Computed values

* rhombohedral Sc3GaO6 (space group #146): PBE Sc2O3–Ga2O3 mixing energy (R-3c endmembers as reference) 22.36 meV per atom
* ScGa3O6 (space group R3): WC (remark: doubtful: it includes the strain energy of another functional's geometry) Sc2O3–Ga2O3 mixing energy (R-3c endmembers as reference) 22.22 meV per atom
* rhombohedral ScGaO3 (space group #161): HSE03 (remark: doubtful: it includes the strain energy of another functional's geometry) Sc2O3–Ga2O3 mixing energy (R-3c endmembers as reference) 25.32 meV per atom